DD-PBE0 on HSE06 geometries run on zinc-blende SiGe in F-43m, interstitial H, an ordered alloy, charge 0, spin 1/2, about C3v symmetry, nucleus: Si with 4 Ge at 2.40 to 2.41 Å and 1 H at 2.54 Å, 5.92 Å from the atom with the most spin, mean of 3 alike (remark: this charge is never the stable one; probably depends on the cell's size; sensitive to the k-mesh; the isotropic part lacks core polarization) finished: isotropic ²⁹Si hyperfine coupling a = -0.52 MHz, axial ²⁹Si hyperfine coupling b (A∥ = a + 2b) = -2.29 MHz
HSE06 ΔSCF on r2SCAN geometries run on amorphous In-Ga-Zn oxide (In:Ga:Zn = 1:3:6), O atom (neighbours Zn at 2.01 Å (which has 3 O), In at 2.07 Å (5 O), In at 2.08 Å (5 O); 3.13 Å from the defect) at an O vacancy holding one H (charge -1; as H on metal; the missing O was bonded to 1 Ga and 3 Zn; nearest metals Ga at 1.7 Å, Zn at 2.0 Å, Zn at 2.7 Å, Zn at 3.1 Å and Zn at 3.2 Å) (remark: not checked against measurements; a learned potential made the glass; it may ionize in a larger cell; metals trap two of the electrons, and in HSE06 such forms are almost never as stable as charge +1; without the cell's charged background, about 0.2 eV higher per unit of positive charge) finished: core-level O 1s binding-energy shift (relative to its element's mean in the defect-free film) = -1.09 eV
r2SCAN ΔSCF run on amorphous InGaZnO4, O atom (neighbours Ga at 1.93 Å (which has 6 O), Zn at 1.94 Å (5 O), In at 2.07 Å (5 O)), defect-free, quenched sample 5 (remark: not checked against measurements; a learned potential made the glass) finished: core-level O 1s binding-energy shift (relative to its element's mean in the defect-free film) = -0.72 eV
B2GP-PLYP-D3(BJ)//ωB97X-D3(BJ) run on gas-phase GaFI fragmenting into GaF and atomic iodine (remark: not checked against measurements) finished: bond dissociation energy at 0 K = 0.80 eV
PBEsol + Boltzmann transport run on bcc W(100) with one adsorbed W atom per cell, 161 Å² surface cell (remark: the same calculation in r2SCAN missed its lab check; the bare face reconstructs in this cell) finished: diffuseness 1 - p of electron scattering (share of drift momentum lost, 0 if specular) = 0.696, added resistivity times thickness per surface of a thick film = 12.05 μΩ cm nm, diffuse-scattering cross-section per defect = 34.8 Å², rise in resistivity times thickness over the clean surface's, scaled to one defect per nm² = 6.02 μΩ cm nm
r2SCAN+rVV10 run on amorphous SiO2 with 4.1 OH per nm², reaction MoF6 → MoF5* + F* at a full inhibitor layer of acetic acid (bound by AcOH + OH* → C2H3O2* + H2O; 3.4 per nm²), less one molecule per cell,, 1.45 nm² cell (remark: an unconfirmed saddle; one patch of a glass that a learned potential made; the slab has a lower form) finished: reacting Mo-O distance at the transition state = 1.91 Å, reacting F-Si distance at the transition state = 1.66 Å, reacting Mo-F distance at the transition state = 2.42 Å, reacting O-Si distance at the transition state = 2.50 Å
rev-vdW-DF2//PBE0-D3(BJ) run on the gas-phase reaction C2H4 → C2H2 + H2 (remark: not checked against measurements) finished: reaction enthalpy at 298 K = 178.9 kJ/mol
r2SCAN+rVV10 run on slab model of the antipolar orthorhombic Pbca ZrO2 (100) surface (free-standing, 2 cation layers), indexed on a 10.1 × 5.3 × 5.1 Å cell, bare (remark: not checked against measurements) finished: mean bond length in cation layer 1 (counted from the surface, mean of both faces) = 2.076 Å
ωB97M-V//PBE0-D3(BJ) run on the gas-phase reaction SiH3Me → SiH2 + CH4 finished: reaction enthalpy at 298 K = 218.6 kJ/mol, Gibbs energy of reaction at 298 K and 1 bar = 177 kJ/mol, Gibbs energy of reaction at 500 K and 1 bar = 150 kJ/mol, Gibbs energy of reaction at 700 K and 1 bar = 123 kJ/mol
r2SCAN on r2SCAN+rVV10 geometries run on bare Ir(111), W atom (in F4W; bonded to 4 F, and to Ir of the surface) of the adsorbed product of the step WF5* → WF4* + F* (earlier: WF6 dissociates at its bond to F), coverage 0.98 per nm² (remark: the product may have lower forms) finished: Bader charge of W (ground state) = 2.67 e, Bader charge of W (with the core hole, counting its charge) = 2.30 e, adsorbate's gain of Bader electrons with the core hole (which overstates the charge transfer) = 1.18
ωB97M-V//ωB97X-D3(BJ) run on gas-phase dissociation GeMe2(NMe2) → GeMe(NMe2) + CH3 (remark: not checked against measurements) finished: bond dissociation energy at 0 K = 1.43 eV
DFT (r2SCAN) run on H_i in a-Ga2O3, mean over samples, Fermi level at the conduction band minimum, against ½H2 (remark: a learned potential made the glass; not checked against measurements) finished: formation energy at the most stable site (charge +1) = -0.41 eV, formation energy at the most stable site (charge -1, counting only the hydride at -1) = 0.33 eV
rev-vdW-DF2 run on reaction Ni(iPr-amd)* → Ni* + iPr-amd* on Ni-terminated δ-Ni2Si(100) (axes b < a < c), iPr-amd: N,N'-diisopropylacetamidinate finished: Ni-N distance in the transition state (breaking bond) = 2.84 Å, magnitude of the transition state's imaginary frequency (rigid slab) = 58 cm-1, net Bader charge on the adsorbate in the transition state = -0.46 e, zero-point correction to the forward barrier = -0.01 eV
r2SCAN+rVV10 run on atomic H adsorbed on fluorinated bixbyite Y2O3(111), with 3.1 bridging F per nm², coverage 0.52 per nm² finished: deformation energy of the surface = 1.49 eV, interaction energy of the deformed adsorbate and surface = -2.76 eV, nonlocal dispersion term of the adsorption energy = -0.06 eV, zero-point energy change on adsorption = 0.30 eV, highest harmonic wavenumber of the adsorbate = 3667 cm-1
optB86b-vdW on r2SCAN geometries run on TiSi2 in Fddd, Mg on Si's site (remark: not checked against measurements) finished: solution energy (against bulk Mg and bulk Si) = 1.56 eV
vdW-DF2 run on AlMe3 adsorbed on TiN(111), with a full layer of NH in the places of the next N, coverage 1.08 per nm², intact (remark: an idealized termination) finished: shortest bond from adsorbate Al to surface N = 2.17 Å